{"formula": "Th2O2Se", "sg": "P-3m1", "xc": "r2SCAN", "elastic shear modulus [GPa]": 65, "Young's modulus of elasticity [GPa]": 167}
{"formula": "CsRu2P2", "sg": "I4/mmm", "xc": "r2SCAN", "elastic shear modulus [GPa]": 35, "Young's modulus of elasticity [GPa]": 87}